LaIrB (space group Cmce) by r2SCAN -> reflectance at 450 nm 44 %, reflectance at 550 nm 42 %, reflectance at 633 nm 44 %, reflectance at 650 nm 44 %
Y2Au3Sn (space group Pmm2) by r2SCAN -> reflectance at 450 nm 44 %, reflectance at 550 nm 50 %, reflectance at 633 nm 53 %, reflectance at 650 nm 52 %
Cu₂HfIn (space group Fm-3m) by r2SCAN -> reflectance at 450 nm 41 %, reflectance at 550 nm 45 %, reflectance at 633 nm 54 %, reflectance at 650 nm 54 %
RhTe₂ (rhodium ditelluride) (space group C2/m) by r2SCAN -> reflectance at 450 nm 56 %, reflectance at 550 nm 54 %, reflectance at 633 nm 53 %, reflectance at 650 nm 52 %
BaCaMg₁₀ (space group Pmmm) by r2SCAN -> reflectance at 450 nm 74 %, reflectance at 550 nm 75 %, reflectance at 633 nm 75 %, reflectance at 650 nm 76 %
CoPd₆Cu (space group Fm-3m) by r2SCAN -> reflectance at 450 nm 63 %, reflectance at 550 nm 67 %, reflectance at 633 nm 70 %, reflectance at 650 nm 71 %
La₃Ir₂Ga₃ (space group C2/m) by r2SCAN -> reflectance at 450 nm 49 %, reflectance at 550 nm 52 %, reflectance at 633 nm 55 %, reflectance at 650 nm 55 %
ZrAsP (space group Pnma) by r2SCAN -> reflectance at 450 nm 52 %, reflectance at 550 nm 48 %, reflectance at 633 nm 48 %, reflectance at 650 nm 48 %
FeNi₂GaN (space group P4/mmm) by r2SCAN -> reflectance at 450 nm 43 %, reflectance at 550 nm 39 %, reflectance at 633 nm 44 %, reflectance at 650 nm 44 %
Na₂AuZn₃ (space group R-3m) by r2SCAN -> reflectance at 450 nm 78 %, reflectance at 550 nm 78 %, reflectance at 633 nm 79 %, reflectance at 650 nm 79 %
Ta₂VGa₂ (space group P4/mbm) by r2SCAN -> reflectance at 450 nm 49 %, reflectance at 550 nm 50 %, reflectance at 633 nm 50 %, reflectance at 650 nm 50 %
Ca₁₂MgAg₆ (space group Im-3) by r2SCAN -> reflectance at 450 nm 63 %, reflectance at 550 nm 72 %, reflectance at 633 nm 72 %, reflectance at 650 nm 72 %